DFT results

magnesium orthoborate (Mg$_{3}$(BO$_{3}$)$_{2}$) [Pnnm]
functional: r²SCAN
mass per unit volume: 3.10 g/cm³
decomposition energy ΔE$_{d}$ (compound minus competing phases): -11 meV/atom
cohesive energy (E$_{coh}$): 6.03 eV/atom
lab value: density = 3.1 g/cm³ (kotoite, natural mineral)

ErFe6Ga6 [No. 71]
functional: r²SCAN
mass per unit volume: 8.34 g/cm³
decomposition energy ΔE$_{d}$ (compound minus competing phases): -17 meV/atom
D(E$_{F}$): 0.39 per eV per atom

Ca$_{2}$Pd$_{3}$O$_{8}$ [C2/m]
functional: r²SCAN+U
mass per unit volume: 5.29 g/cm³
decomposition energy ΔE$_{d}$ (compound minus competing phases): 5 meV/atom

SrO$_{3}$ [P$\bar{4}$2$_{1}$m]
functional: rev-vdW-DF2
mass per unit volume: 4.52 g/cm³
decomposition energy ΔE$_{d}$ (compound minus competing phases): 93 meV/atom

CsErZnSe$_{3}$ [Cmcm]
functional: HSEsol
mass per unit volume: 5.76 g/cm³
decomposition energy ΔE$_{d}$ (compound minus competing phases): -31 meV/atom
lab value: density = 5.66 g/cm³ (orthorhombic, 153 K, calculated from lattice parameters)

ZnCrF$_{5}$ [P$\bar{1}$]
functional: r²SCAN+U
mass per unit volume: 4.17 g/cm³
decomposition energy ΔE$_{d}$ (compound minus competing phases): 47 meV/atom

Hf$_{2}$Mn$_{3}$Si [P6$_{3}$/mmc]
functional: r²SCAN
mass per unit volume: 10.11 g/cm³
decomposition energy ΔE$_{d}$ (compound minus competing phases): 49 meV/atom
cohesive energy (E$_{coh}$): 4.92 eV/atom
D(E$_{F}$): 0.65 per eV per atom

Na$_{2}$CuGaO$_{4}$ [P2/m]
functional: r²SCAN+U
mass per unit volume: 4.73 g/cm³
decomposition energy ΔE$_{d}$ (compound minus competing phases): 72 meV/atom

MnCoGa [I4mm]
functional: r²SCAN
mass per unit volume: 7.94 g/cm³
decomposition energy ΔE$_{d}$ (compound minus competing phases): -6 meV/atom
cohesive energy (E$_{coh}$): 3.85 eV/atom
D(E$_{F}$): 0.17 per eV per atom

PrCuIn [P$\bar{6}$2m]
functional: r²SCAN+rVV10
mass per unit volume: 7.86 g/cm³
decomposition energy ΔE$_{d}$ (compound minus competing phases): -5 meV/atom
D(E$_{F}$): 0.60 per eV per atom

Pd3Te2 [Cmcm]
functional: r²SCAN
mass per unit volume: 9.62 g/cm³
decomposition energy ΔE$_{d}$ (compound minus competing phases): 63 meV/atom
cohesive energy (E$_{coh}$): 3.70 eV/atom
D(E$_{F}$): 0.52 per eV per atom
lab value: density = 9.87 g/cm³ (Rh3Te2 type, X-ray density, X-ray diffraction)

barium germanate (BaGeO$_{3}$) [P$\bar{1}$]
functional: r²SCAN
mass per unit volume: 4.96 g/cm³
decomposition energy ΔE$_{d}$ (compound minus competing phases): 12 meV/atom
cohesive energy (E$_{coh}$): 5.38 eV/atom
lab value: BaGeO3 (hexagonal): density = 4.73 g/cm³

Cd$_{4}$ZnO$_{5}$ [R3m]
functional: r²SCAN
mass per unit volume: 6.44 g/cm³
decomposition energy ΔE$_{d}$ (compound minus competing phases): 110 meV/atom
cohesive energy (E$_{coh}$): 3.22 eV/atom

Nb$_{5}$W$_{3}$ [Im$\bar{3}$m]
functional: r²SCAN
mass per unit volume: 12.35 g/cm³
decomposition energy ΔE$_{d}$ (compound minus competing phases): 25 meV/atom
cohesive energy (E$_{coh}$): 7.03 eV/atom
D(E$_{F}$): 0.94 per eV per atom

SrPt2 [Fd-3m]
functional: r²SCAN+rVV10
mass per unit volume: 13.46 g/cm³
decomposition energy ΔE$_{d}$ (compound minus competing phases): -89 meV/atom
cohesive energy (E$_{coh}$): 5.66 eV/atom
D(E$_{F}$): 0.68 per eV per atom
lab value: density = 13.65 g/cm³ (Cu2Mg type (C15))

Ag2CdSnSeS3 [Cm]
functional: r²SCAN+rVV10
mass per unit volume: 5.18 g/cm³
decomposition energy ΔE$_{d}$ (compound minus competing phases): 23 meV/atom
cohesive energy (E$_{coh}$): 3.30 eV/atom

LaPd$_{2}$Sb$_{2}$ [P4/nmm]
functional: r²SCAN
mass per unit volume: 8.60 g/cm³
decomposition energy ΔE$_{d}$ (compound minus competing phases): -16 meV/atom
cohesive energy (E$_{coh}$): 4.40 eV/atom
D(E$_{F}$): 0.35 per eV per atom

TiGaSi [Cmcm]
functional: r²SCAN
mass per unit volume: 5.40 g/cm³
decomposition energy ΔE$_{d}$ (compound minus competing phases): 26 meV/atom
cohesive energy (E$_{coh}$): 4.57 eV/atom
D(E$_{F}$): 0.50 per eV per atom

WMn$_{2}$Ni$_{9}$ [P4/mmm]
functional: r²SCAN
mass per unit volume: 10.00 g/cm³
decomposition energy ΔE$_{d}$ (compound minus competing phases): 18 meV/atom
cohesive energy (E$_{coh}$): 4.83 eV/atom
D(E$_{F}$): 0.55 per eV per atom

Ga$_{2}$TeS$_{2}$ [I4$_{1}$md]
functional: r²SCAN+rVV10
mass per unit volume: 4.34 g/cm³
decomposition energy ΔE$_{d}$ (compound minus competing phases): -18 meV/atom
cohesive energy (E$_{coh}$): 3.63 eV/atom

In$_{4}$As$_{3}$Se [I$\bar{4}$2m]
functional: r²SCAN+rVV10
mass per unit volume: 5.37 g/cm³
decomposition energy ΔE$_{d}$ (compound minus competing phases): 104 meV/atom
cohesive energy (E$_{coh}$): 3.14 eV/atom
D(E$_{F}$): 0.27 per eV per atom

hübnerite (manganese(II) tungstate)
functional: r²SCAN
mass per unit volume: 7.35 g/cm³
decomposition energy ΔE$_{d}$ (compound minus competing phases): -89 meV/atom
cohesive energy (E$_{coh}$): 6.05 eV/atom
lab value: density = 7.12 g/cm³ (huebnerite, natural mineral)

SrRh$_{4}$Sb$_{2}$ [I4/mcm]
functional: r²SCAN+rVV10
mass per unit volume: 9.21 g/cm³
decomposition energy ΔE$_{d}$ (compound minus competing phases): 130 meV/atom
cohesive energy (E$_{coh}$): 4.85 eV/atom
D(E$_{F}$): 0.88 per eV per atom

scheelite-type samarium(III) arsenate
functional: HSE
mass per unit volume: 6.53 g/cm³
decomposition energy ΔE$_{d}$ (compound minus competing phases): 16 meV/atom